DFT results

When K19BaO(CN2)8F3 in C2 is calculated with r²SCAN+rVV10, the density is 2.46 g/cm³, the energy above competing phases is 23 meV/atom and the cohesive energy is 4.40 eV/atom.
When sodium orthotantalate in I-43m is calculated with r2SCAN, the shear modulus is 53 GPa and the Young's modulus is 129 GPa.